## Ag1 Al3 Ga4 (space group P-1, #2), neutral V_Ga defect (12-fold site), simulation box of 32 atoms
DFT (PBEsol) results
remark: doubtful: the cells may differ in a second way, such as a distortion that only some of them made, so their differences needn't come from the stated change
maximum atomic displacement in the host lattice: 1.013 Å

## TlGeSbBr6 (space group P312), neutral H interstitial, 27-atom cell
DFT (PBEsol) results
maximum atomic displacement in the host lattice: 0.070 Å

## Ge2 S1 Se7 Sn2 (space group P3m1, #156), neutral Sn_i defect, simulation box of 36 atoms
r2SCAN+D3(BJ) results
maximum atomic displacement in the host lattice: 0.368 Å

## Ba1 Bi1 Pd1 Sb1 (space group P21/m, #11), neutral Pd_i defect, simulation box of 32 atoms
DFT (PBEsol) results
maximum atomic displacement in the host lattice: 0.365 Å

## Ag2 Si1 Sn1 Te4 (space group Fmm2, #42), neutral Ag_i defect, simulation box of 32 atoms
r2SCAN meta-GGA results
maximum atomic displacement in the host lattice: 1.654 Å

## zircon-type ScAsO4, neutral H_i defect, simulation box of 36 atoms
r2SCAN meta-GGA results
maximum atomic displacement in the host lattice: 0.555 Å

## Ag1 Ba2 Cu1 (space group P-1, #2), neutral C_i defect, simulation box of 32 atoms
r2SCAN meta-GGA results
maximum atomic displacement in the host lattice: 0.466 Å

## Ba3 Bi2 Na3 Sb1 (space group P31m, #157), neutral Bi_i defect, simulation box of 27 atoms
r2SCAN meta-GGA results
maximum atomic displacement in the host lattice: 1.339 Å